DFT results

1. CuPt-ordered In₀.₅Ga₀.₅P: hybrid DFT (HSE06) (remark: doubtful: it includes the strain energy of another functional's geometry) energy relative to the P-4m2 structure 11.70 meV/atom
2. AgAlSe₂ (space group P4₂/m): DFT (r2SCAN) energy relative to the P-4m2 structure 31.95 meV/atom